Computed values

Within r2SCAN, the Σ83 (735)[11-2] symmetric tilt grain boundary in rock-salt TaC (remark: not checked against measurements) is found to have an ideal work of separation referenced to relaxed pristine surfaces of 4.53 J/m^2 and a bulk W$_{sep}$ on the GB planes of 6.98 J/m^2.

the aqueous conversion of [WO(C4H4O6)(OH)2(H2O)] (distorted octahedral, singlet, ligand bound by 1 alcohol O and 1 carboxyl O, protonated at alcohol O and carboxyl O) to [WO(C4H4O6)(OH)2] (octahedral, singlet, ligand bound by 1 alcohol O, 1 alcohol OH and 1 carboxyl O, protonated at carboxyl O and coordinated alcohol O) (balanced by liquid water; ligand, in any protonation state: L-tartrate) was studied in ωB97M-V/SMD//B3LYP-D4 with no outer waters (remark: not checked against measurements), where its ΔG⦵ at 25 °C equals 7.6 kJ/mol.

Within optB88-vdW//rev-vdW-DF2, the Si-transfer step from adsorbed SiN(CH$_{3}$)$_{2}$ to the Mo(321) surface, SiN(CH$_{3}$)$_{2}$* → N(CH$_{3}$)$_{2}$* + Si* (remark: the same calculation in rev-vdW-DF2 missed its lab check) is found to have a forward activation barrier from the adsorbed reactant of 0.42 eV.

An In atom (bonded to 6 O at 2.16 to 2.25 Å) in amorphous InGaZnO_x (In/Ga/Zn molar ratio 4/2/3) (no defects, quench #6) was studied in r2SCAN with semicore states (remark: such values missed their lab check, which had only other elements; a learned potential made the glass), where its ¹¹⁵In quadrupole coupling C_Q (eQV_zz/h) equals -165 MHz.